Within DD-RSH-CAM, a neutral hafnium vacancy defect (site 2 of 4) in trigonal Hf<sub>4</sub>ZrS<sub>9</sub>Se (P3m1) (60-atom simulation cell) (remark: doubtful: the cell, or its vacuum, may be too small for this result) is found to have a theoretical width of the largest electronic gap close to E<sub>F</sub> of 1.679 eV and a theoretical occupied-unoccupied gap of 1.679 eV.